Computed values

Formula & Space group & Case & Method & Remark & Result \\
\hline
Ir(C$_{2}$H$_{4}$)$_{2}$(acac)/purge/O$_{2}$/purge/CH$_{3}$OH/purge cycle for thermal ALD of Ir on Ir(111) & - & doses: 10 Pa for 2 s then 100 Pa for 10 s then 100 Pa for 10 s, with 5 s purges, acac: acetylacetonate & a mean-field microkinetic model on r2SCAN+rVV10//rev-vdW-DF2 (worse than guessing on published processes) & this model missed its lab check; depends on steps whose barriers are unknown; the model has no sink for the precursor's carbon, so any that stays limits growth & lowest temperature of the ALD window (scanned from 50 to 400 °C) 250 °C \\
isolated neutral Li–Ga diatomic system & - & head-on impact, CM-frame energies, lowest electronic state obtained & scalar-relativistic PBE0 & not checked against measurements & distance of closest approach (at 1 eV) 1.768 Å; distance of closest approach (at 3 eV) 1.518 Å; distance of closest approach (at 10 eV) 1.188 Å; distance of closest approach (at 30 eV) 0.900 Å; distance of closest approach (at 100 eV) 0.646 Å; distance of closest approach (at 300 eV) 0.4411 Å \\
BN & F-43m & antimony substituting for boron, neutral charge state & DFT-r2SCAN & - & displacement of Sb from the lattice site 0.29 Å \\
amorphous In-Ga-Zn oxide (In:Ga:Zn = 3:1:2) & - & O atom (bonded to 1 In, 1 Ga and 2 Zn at 1.95 to 2.24 Å), defect-free, quenched sample 2 & LAK on r2SCAN geometries & such values missed their lab check; a learned potential made the glass & quadrupole coupling C_Q of ¹⁷O 1.42 MHz \\
CoCp(CO)2 adsorbed on fluorinated wurtzite ZnO(10-10), with 11.9 F per nm² & - & molecularly adsorbed at 0.75 per nm² & r2SCAN+rVV10 & not checked against measurements; the surface is metastable, as it has a lower form; a bond of the surface opens & adsorption energy (negative if bound) -1.32 eV \\
adsorbed H$_{2}$O on Ru(0001) with preadsorbed O at 11.8 atoms/nm² & - & A = 1.02 nm² & rev-vdW-DF2 & the layer rearranges into a higher form than its reference, and a lower one may exist & net Bader charge on the adsorbate 0.13 e; work function change on adsorption -0.40 eV; highest harmonic wavenumber of the adsorbate 3571 cm-1 \\
aqueous [Cu(C2O4)(OH)]²⁻ & - & linear, singlet, ligand bound by 1 carboxyl O; ligand, in any protonation state: oxalate & ωB97M-V/SMD//B3LYP-D4 with no outer waters & - & HOMO energy -8.586 eV; LUMO energy (may be a diffuse state) 0.911 eV; continuum solvation energy -818.6 kJ/mol; dipole moment (about the center of mass) 10.06 D \\
gaseous pyridazine & - & - & binary-encounter-Bethe (BEB) theory on Hartree-Fock orbitals with an ωB97M-V threshold & not checked against measurements & total electron-impact ionization cross section at 10 eV 0.126 Å²; total electron-impact ionization cross section at 12 eV 0.622 Å²; total electron-impact ionization cross section at 15 eV 1.69 Å²; total electron-impact ionization cross section at 20 eV 3.72 Å²; total electron-impact ionization cross section at 30 eV 7.17 Å²; total electron-impact ionization cross section at 50 eV 10.3 Å² \\
H-terminated Si(001)-(2×1) stepped surface whose SB step edges are not rebonded & - & reaction H* + H* → H2(g) (recombinative desorption) at two neighbouring atoms of a step's edge (Ge-H and Ge-H), surface supercell of 4.73 nm² & rev-vdW-DF2//r2SCAN+rVV10 & not checked against measurements; a state with two lone dangling bonds may have a lower, spin-polarized form & reaction energy (to the adsorbed products, before desorption) 1.53 eV \\
perovskite SrTiO3 with 3 Ba for Sr in 4 formula units & - & lowest arrangement found, (001) film at +2% biaxial strain, space group Pmm2 & r2SCAN+rVV10 & not checked against measurements; for one orientation of the dopants & share of O in the valence band edge 0.99; share of Ti in the conduction band edge 0.91; share of O in the conduction band edge 0.07 \\
bare Ag(111) surface & - & ordered monolayer of the thiol C11H24S (R-SH → RS* + ½ H2, R = undecyl), packing density 4.63 molecules/nm², 1 per supercell & optB88-vdW on rev-vdW-DF2 geometries & not checked against measurements; without the metal adatoms that real thiolates bind & reaction energy per molecule (from the uncoated surface and the gas, negative if favourable) -1.95 eV \\
gas-phase dissociative electron attachment e⁻ + SnH3(NMe2) → SnH3 + NMe2⁻ & - & - & ωB97M-V//ωB97X-D3(BJ) & not checked against measurements & thermochemical threshold energy at 0 K 2.05 eV \\
β-Si3N4(0001) with 6.0 NH2 and 6.0 NH per nm² & - & C atom (in C4H11NSi; bonded to H, N and C) of the adsorbed product of the step N-SiH2(NEt2)* + H → N-SiH2(NEtCHMe)* + H2 (earlier: SiH2(NEt2)2 binds at N-H and loses NEt2 as HNEt2), coverage 0.67 per nm² & HSE06 ΔSCF on r2SCAN+rVV10 geometries & not checked against measurements; the product may have lower forms; about the mean of a spin-split line & core-level C 1s binding-energy shift (relative to C bonded to 2 H, N and C in gaseous SiH2(NEt2)2) -2.05 eV \\
MgO:Be (rock salt, 4 Be_Mg in 16 f.u.) & - & one quasi-random supercell, film orientation: (001), biaxial strain: +2%, space group: P1, pseudocubic axes: a ≤ b & DFT-PBEsol & not checked against measurements; includes local shifts around the defects & mean polar displacement of Mg along a 0.059 Å; mean polar displacement of Mg along b 0.062 Å; mean polar displacement of Mg along c 0.064 Å; ionic polarization from formal charges 52.4 μC/cm² \\
a-SiO$_{2}$ (4.1 OH/nm²) & - & reaction O-[C3H9Si]* + Si2Cl6 → O-Si(SiCl3)Cl2* + [C3H9Si]Cl at a full inhibitor layer of (dimethylamino)trimethylsilane (bound by SiMe3(NMe2) + H* → SiC3H9* + C2H7N; 2.8 per nm²), less one molecule per cell,, supercell area of 1.45 nm² & optB88-vdW//r2SCAN+rVV10 & not checked against measurements; a higher saddle may lie on the way; one patch of a glass that a learned potential made; the slab has a lower form & transition-state energy (relative to the separated reactants) 1.63 eV; activation barrier (from the adsorbed state) 2.44 eV \\
M-phase (P21/c) ZrO$_{2}$ (110) film with 8 layers of metal ions and vacuum on both sides & - & peroxide-type oxygen adsorption on both sides, 3 O per side per 39 Å² cell & r2SCAN+rVV10 & not checked against measurements & surface stress along the cell's 5.29 Å edge (positive if tensile) -3.10 N/m; surface stress perpendicular to the cell's 5.29 Å edge (positive if tensile) -1.40 N/m; magnitude of the shear surface stress along the cell's 5.29 Å edge 0.40 N/m \\
Ga$_{2}$O$_{3}$ in the amorphous state & - & Ga atom (bonded to 6 O; to 5 O without the defect; 3.84 Å from the defect) at an O vacancy holding one H (charge -1; as H on metal; the missing O was bonded to 3 Ga; nearest metals Ga at 1.7 Å, Ga at 1.9 Å, Ga at 2.2 Å, Ga at 2.7 Å and Ga at 3.2 Å) & DFT-r2SCAN & not checked against measurements; a learned potential made the glass; metals trap two of the electrons, and in HSE06 such forms are almost never as stable as charge +1; without the cell's charged background, about 0.2 eV higher per unit of positive charge; with the core hole its sign may differ & initial-state Ga 1s binding-energy shift (relative to its element's mean in the defect-free film) -0.22 eV; initial-state Ga 1s binding-energy shift (relative to the same atom without the defect) -0.02 eV \\
atomic S adsorbed on bare RuAl(110) & - & coverage 1.00 per nm² & rev-vdW-DF2 & - & shortest bond from adsorbate S to surface Ru 2.29 Å \\
reaction GeHFCl$_{2}$(g) → GeHFCl(g) + Cl(g) & - & - & ωB97M-V//ωB97X-D3(BJ) & not checked against measurements & bond dissociation energy at 0 K 4.02 eV \\
Mo & Im-3m & relaxed [100] tensile loading at a fixed hydrostatic pressure of 8 GPa, with the pressurized crystal as the stress and strain reference & RPBE & not checked against measurements & ideal tensile strength (first peak of the true stress) 29.5 GPa; engineering tensile strain at the peak stress 12.5 % \\
polar orthorhombic (Pca21) HfO2 with La on 12.5% of the cation sites and Mo on 6.25% of the cation sites & - & stress-free, one quasi-random Hf26La4Mo2O64 cell & r2SCAN+rVV10 & not checked against measurements & lattice constant a 5.326 Å; lattice constant b 5.106 Å; lattice constant c 5.123 Å \\
wet-chemical oxidation by aqueous HO$_{2}$⁻ of the Ge-H bond in GeH(GeH$_{3}$)$_{2}$-H (cluster model for germanium) & - & no further explicit waters, etchant at 1 mol/L, one-step oxidation & ωB97M-V/SMD//B3LYP-D4 & this method missed its lab check; with so few waters the separated reactants lie too high, so the etchant seems too reactive & electronic energy of the reactant complex relative to the separated reactants -13.7 kJ/mol; electronic energy of the product complex relative to the separated reactants -384.4 kJ/mol \\
Si(111), with one H on each top Si atom & - & etch step (*Si)3Si• + FNO(g) → (*Si)3SiF + NO(g) (the dangling bond taking F from FNO), 1.15 nm² cell & RPBE//r2SCAN+rVV10 & not checked against measurements; other bonds change too & reaction energy (from the separated reactants to the separated products) -2.52 eV; reaction energy (from the separated reactants to the adsorbed products, before desorption) -2.41 eV; desorption energy of the gaseous product -0.11 eV \\
CuAu-I ordered InGaAs$_{2}$ & P-4m2 & iridium substituting for gallium, total magnetic moment 1 μB for q = +1 and 2 μB for q = 0 & DD-r2SCAN & the spin is unsure; such values missed their lab check & vertical emission energy if radiative (electron capture at charge +1) 0.08 eV; vertical photoionization energy (electron release from charge 0) 0.36 eV; vertical emission energy if radiative (hole capture at charge 0) 0.29 eV; vertical photoionization energy (hole release from charge +1) 0.57 eV \\
diamond-cubic Ge & - & interstitial fluorine atom, lowest-energy structure on the migration pathway & DFT-PBEsol & the same calculation in r2SCAN missed its lab check & isotropic principal value of the elastic dipole (positive if it expands the crystal) (charge -1, Fermi level at the valence band top) 2.5 eV \\
IrSi & Pnma & hydrogen hopping between interstitial positions, along [100], the slowest diffusion direction, tunneling neglected & PBEsol + harmonic transition-state theory on rescaled r2SCAN geometries and vibrations & not checked against measurements & log10 of the diffusivity in m²/s (100 °C) -13.1; log10 of the diffusivity in m²/s (400 °C) -10.1; log10 of the diffusivity in m²/s (800 °C) -8.8; activation energy of diffusion (Arrhenius slope at 400 °C) 0.48 eV; log10 of the diffusion prefactor D0 in m²/s (400 °C) -6.5 \\
O-site Cl dopant in amorphous InGaZnO (In/Ga/Zn = 2/1/2) & - & at E$_{F}$ = E$_{CBM}$, against ½Cl$_{2}$ and ½O$_{2}$ & DD-PBE0 & a learned potential made the glass; not checked against measurements; some of its traps are shallow in r2SCAN, and may ionise in a larger cell & standard deviation over sites of the formation energy (charge -1) 1.5 eV \\
electron-impact cracking of AsF$_{2}$Br gas to AsF$_{2}$⁺ + Br + 2e⁻ & - & - & r2SCAN-D4//ωB97X-D3(BJ) & not checked against measurements & thermochemical threshold energy at 0 K 12.11 eV \\
gas-phase reaction Si(CH3)3(N(CH3)2) → Si(CH2)(CH3)(N(CH3)2) + CH4 & - & - & PBE0-D3(BJ) & the same calculation in ωB97M-V missed its lab check on main-group barriers & activation enthalpy at 298 K (one step) 333.1 kJ/mol; activation entropy at 298 K and 1 bar (one step) 1 J/(mol K) \\
amorphous indium gallium oxide (In:Ga = 1:2) with self-trapped holes forming a peroxide defect of charge +2 & - & on atoms within a few Å of an O site at the top of the valence band, originally bonded to Ga at 1.81 Å, Ga at 1.86 Å, Fermi level at the conduction band minimum, against the perfect film & DFT-HSE06 & a learned potential made the glass; not checked against measurements, and a related check on crystals missed; one site in one model & formation energy (charge +2) 3.70 eV \\
SiC (4H polytype, (0001) surface, each top Si singly F-terminated) & - & etch step (*C)3SiF + H(g) → (*C)2SiHF + *C• (H• breaking the Si-C back bond, from the Si side), in-plane cell area of 0.98 nm² & r2SCAN+rVV10 & on the hexagonally stacked one of this polytype's two terraces; so low a frequency is only rough & lower bound on the transition state's imaginary frequency 176 cm-1 \\
bare CoSi2(111), ending in a Si-Co-Si trilayer & - & surface Si atom (bonded to 3 Co, and to N of the adsorbate; level with the adsorbate-free surface's top heavy atom) beside intact adsorbed NMe3, coverage 0.91 per nm² & r2SCAN+rVV10 & - & shortest bond length Si-Co 2.29 Å; longest bond length Si-Co 2.30 Å; bond length Si-N (to the adsorbate) 2.04 Å \\